Calculated properties

DFT (r2SCAN) gives the (100) orthorhombic perovskite gadolinium orthogallate surface a r2SCAN E_ads(H2, molecular) of -0.16 eV.

DFT (r2SCAN) gives V5SiB2 T2 phase a ρ of 5.71 g/cm³, an energy relative to competing phases of -41 meV/atom, a cohesion energy of 5.81 eV atom⁻¹ and a DOS at EF of 0.42 per eV per atom.

the study of a defect in HSE06 (with r2SCAN+rVV10's lattice and size correction) predicts that P_i in monoclinic Mg2HgTe3 in Cc, no. 9 has a donor level below the CBM (HSE06) of 1.11 eV, a defect acceptor ionization energy EA − EV calculated with HSE06 of 1.11 eV and a HSE06-calculated depth ΔE of the deepest defect level from the closer of Ec and Ev of 0.97 eV.

DFT (r2SCAN) gives trigonal BaSr2MgSi2O8 in P-3m1, no. 164 a bulk modulus B of 110 GPa.

HSEsol predicts that tetragonal Cu2InAlSe4 in I-4, no. 82 has a calculated band gap of 1.50 eV.

DFT (r2SCAN) predicts that hexagonal Ta2Co3Si in P63/mmc, no. 194 has a formation enthalpy of -0.40 eV atom⁻¹.

the study of adsorption in HSE06+D4 (starting from r2SCAN's structures) predicts that the (11-1) monoclinic CuSn2Sb3 surface in Cc, no. 9 (remark: on one of two sides that nearly tie; at this coverage) has an energy change on nitrogen adsorption using the HSE06 hybrid functional with Grimme's D4 dispersion of 1.56 eV.

DFT (r2SCAN) gives hexagonal ScHf in P-6m2, no. 187 a modulus of rigidity (G) of 51 GPa and a Young's modulus of 127 GPa.

r2SCAN+rVV10 gives the (100) cubic ordered Mg0.25Hg0.75Te surface in P-43m, no. 215 a surface formation energy of 0.23 J/m2.

r2SCAN+rVV10 predicts that tetragonal MgCd2ZnS4 in I-42m, no. 121 has a modulus of rigidity (G) of 20 GPa and a Young's modulus of 56 GPa.

DFT (r2SCAN) predicts that monoclinic AgZnGaSe3 in Cm, no. 8 has a volume of 24.2 Å^3/atom.

DFT (PBEsol) predicts that the (101) orthorhombic YMoC2 surface in Pnma, no. 62 has a surface formation energy of 1.78 J/m2.

DFT (r2SCAN) gives Ca2Pd9Ge3 in C2/c a modulus of rigidity (G) of 33 GPa and a Young's modulus of 92 GPa.

r2SCAN+rVV10 gives tetragonal BaCdPF in P4/nmm, no. 129 a bulk modulus B of 56 GPa.

DFT (r2SCAN) predicts that orthorhombic Pd8ZnSb2 in Immm, no. 71 has a net spin moment of 0.00 μ_B/atom.

DFT (r2SCAN) gives the (010) monoclinic WNi surface in P21/m, no. 11 (spin-restricted) a work function φ of 5.06 eV.

the study of doping limits (r2SCAN+rVV10, against HSE06's band edges) predicts that tetragonal Pb2OF2 in P42/nmc, no. 137 has an n-type doping limit below the conduction band minimum of 1.01 eV and a p-type dopability limit above the valence band edge of 1.24 eV.

r2SCAN+rVV10 gives the (100) orthorhombic antiperovskite Ba3GeO surface a depth of the conduction band minimum below the vacuum level in semilocal DFT of 1.35 eV and an ionization energy (IE) calculated with a semilocal XC functional of 1.80 eV.

r2SCAN+rVV10 predicts that the (120) orthorhombic Ca3CuAg surface in Pmc21, no. 26 has a work function φ of 3.09 eV.

DFT (PBEsol) predicts that hexagonal ZnTi3N2 in P63/mmc, no. 194 has a formation enthalpy of -1.40 eV atom⁻¹.

r2SCAN+rVV10 gives orthorhombic Lu2Ir in Pnma, no. 62 a net spin moment of 0.00 μ_B/atom.

r2SCAN+rVV10 predicts that tetragonal AgAl3P2Te2 in P-4m2, no. 115 has a net spin moment of 0.00 μ_B/atom.

DFT (r2SCAN) gives the (10-12) hexagonal ZrBe2 surface in P6/mmm, no. 191 a surface formation energy of 2.23 J/m2.

DFT (r2SCAN) gives sulvanite-type copper tantalum telluride a volume of 26.5 Å^3/atom.

DFT (r2SCAN) predicts that Eu2Mo2O7 pyrochlore has a net spin moment of 1.45 μ_B/atom.

G0W0 with spin-orbit coupling gives rhombohedral ZnAlAsSe in R3m, no. 160 a calculated band gap of 2.75 eV.

hybrid DFT (HSE06) gives monoclinic Bi4Mn3ScO12 in C2, no. 5 a calculated band gap of 2.22 eV.

DFT (r2SCAN) predicts that monoclinic LaYO2(O2) in Cm, no. 8 has a ρ of 5.71 g/cm³, an energy relative to competing phases of 29 meV/atom and a cohesion energy of 6.38 eV atom⁻¹.

DFT (r2SCAN) gives orthorhombic Zr23RuN12 in Pmm2, no. 25 a ρ of 6.86 g/cm³, an energy relative to competing phases of 91 meV/atom, a cohesion energy of 6.72 eV atom⁻¹ and a DOS at EF of 0.39 per eV per atom.

DFT (r2SCAN) gives the (010) orthorhombic Cs2LiAsO4 surface in Cmc21, no. 36 an ionization potential (IP) of 4.19 eV.

DFT (r2SCAN) gives LaMoO4 in C2/c a formation enthalpy of -2.88 eV atom⁻¹.

DFT (r2SCAN) predicts that the (112) orthorhombic YPdCd2 surface in Cmcm, no. 63 has a work function φ of 3.91 eV.